Crystal, Functional, Result
CH3CH2OH/Ir(111), rev-vdW-DF2, "ΔE_ZPE,ads 0.03 eV; net Bader charge of the adsorbate 0.09 e; ΔΦ (after minus before adsorption) at one adsorbate per 1.03 nm² -0.97 eV; ω_max of the adsorbate (harmonic) 3504 1/cm"
MoO2I2/Mo(321), rev-vdW-DF2, "ΔE_ZPE,ads -0.01 eV; net Bader charge of the adsorbate -2.15 e; ΔΦ (after minus before adsorption) at one adsorbate per 1.11 nm² -0.04 eV; ω_max of the adsorbate (harmonic) 518 1/cm"